Calculated properties

a-InGaZnO4 (cooling rate 270 K/ps), H atom (neighbours Ga at 1.76 Å (which has 5 O), In at 2.02 Å (5 O); nearest O at 2.46 and 2.56 Å) at an O vacancy holding one H (charge -1; as H on metal; the missing O was bonded to 2 In and 1 Ga; nearest metals Zn at 1.5 Å, In at 1.9 Å, Zn at 2.1 Å, Zn at 2.6 Å and Ga at 3.0 Å)
functional: DFT-r2SCAN
remark: such values missed their lab check, which had only other elements; a learned potential made the glass; metals trap two of the electrons, and in HSE06 such forms are almost never as stable as charge +1; includes a lasting rearrangement of the glass
²H quadrupolar coupling constant (C_Q): 0.060 MHz
EFG asymmetry parameter η: 0.03